Bi6SeS5Te3 in Cm | HSE06+D3 | enthalpy of mixing ΔH_mix from the R3m end members Bi2Se2Te and Bi2S2Te -1.678 meV/atom
Bi6 S4 Se2 Te3 in Cm | vdW-DF2 (remark: doubtful: it includes the strain energy of another functional's geometry) | enthalpy of mixing ΔH_mix from the R3m end members Bi2Se2Te and Bi2S2Te 4.310 meV/atom